Calculations on Si: the Si(001) surface with 1 B, 2 Cl and 1 H added, structure 203e79 with DFT (r2SCAN) yield an E_rel (start = 0) of -1.36 eV.
With DFT (r2SCAN), we obtain for InSe: monolayer InSe with 3 S added and 1 Se removed, structure 364dbe an E_rel (start = 0) of -2.57 eV.
Calculations on GaN: the GaN(10−10) surface with 2 N and 4 H added, structure a7fa19 with PBEsol yield an E_rel (start = 0) of -7.07 eV.
With PBEsol, we obtain for AlN: AlN with 3 H added, in charge state +1, structure 7f8ff5 an E_rel (start = 0) of 0.37 eV.
With PBEsol, we obtain for WS2: monolayer WS2 with 1 S and 3 H added, structure 95a3ee an E_rel (start = 0) of -2.67 eV.
With DFT (r2SCAN), we obtain for SiC: 4H-SiC with 4 C and 1 H added, structure 6e0325 an E_rel (start = 0) of -7.26 eV.
Calculations on HfO2: monoclinic HfO2 with 1 O and 3 H added, in charge state −1, structure 1401f5 with PBEsol yield an E_rel (start = 0) of -1.83 eV.
Calculations on MoSe2: monolayer MoSe2 with 1 F, 2 Mo, 1 O and 2 H added, structure 510c4e with DFT (r2SCAN) yield an E_rel (start = 0) of -5.28 eV.
Calculations on SiO2: α-quartz with 1 Al, 1 N and 1 H added, and 2 O and 1 Si removed, in charge state +2, structure 86d9e9 with DFT (r2SCAN) yield an E_rel (start = 0) of -0.50 eV.
With PBEsol, we obtain for In2O3: In2O3 with 2 F and 1 H added, in charge state −1, structure 367c77 an E_rel (start = 0) of 0.31 eV.
With DFT (r2SCAN), we obtain for MoS2: monolayer MoS2 with 1 Mo, 1 O and 2 H added, structure 1a5fab an E_rel (start = 0) of -0.66 eV.
Calculations on Al2O3: α-Al2O3 with 1 N added and 3 O removed, in charge state +1, structure 09f3fd with PBEsol yield an E_rel (start = 0) of -0.03 eV.
With PBEsol, we obtain for WSe2: monolayer WSe2 with 2 Nb added, and 1 Se and 2 W removed, structure f5fe5d an E_rel (start = 0) of -3.51 eV.
Calculations on TiN: the TiN(001) surface with 2 O and 1 H added, and 1 N removed, structure 94483c with DFT (r2SCAN) yield an E_rel (start = 0) of -0.49 eV.